| Formula | Symmetry | Functional | Calculated min. direct gap [eV] |
|---|---|---|---|
| Ga$_{3}$InTe$_{3}$S | P3m1 | PBEsol+D3(BJ) | 0.522 |